Within r2SCAN+rVV10, F-adsorbed Pd(111) (θ = 3.8 F/nm², initially adsorbate-free surface) (surface unit cell of 0.79 nm²) (remark: its electronic state is in doubt; r2SCAN+rVV10's magnetism here may be an artefact) is found to have a total number of ruptured back bonds in the cell of 0.

HF-exposed β-Si₃N₄(10-10) with 4.5 NH₂/nm² and 4.5 NH/nm², after 3.0 HF/nm² had adsorbed (surface unit cell of 1.32 nm²) was studied in r2SCAN+rVV10, where its total number of ruptured back bonds in the cell equals 0.